Calculated properties

Within r2SCAN, an In atom (bonded to 6 O; 3.15 Å from the defect) at interstitial H (charge +1; as a hydroxyl; nearest metals Ga at 2.5 Å, In at 2.7 Å, In at 2.8 Å, Ga at 3.1 Å and In at 3.1 Å) in non-crystalline InGaZnO₄ (remark: such values missed their lab check, which had only other elements; a learned potential made the glass) is found to have a ¹¹⁵In NMR quadrupolar coupling parameter C_Q of 143 MHz and an electric field gradient asymmetry parameter of 0.28.